compound & space group & theory & density of states within about 0.4 eV of the Fermi level [states/eV per atom] & shear modulus (Hill average) [GPa] & Young's modulus (Hill average) [GPa] & elastic constant C11 [GPa] & elastic constant C12 [GPa] & elastic constant C13 [GPa] \\
\hline
La₂Pd₃AgP₄ & P-4m2, no. 115 & HSE06 hybrid DFT & 0.262 & 47.06 & 125.1 & 180.8 & 91.52 & 91.34 \\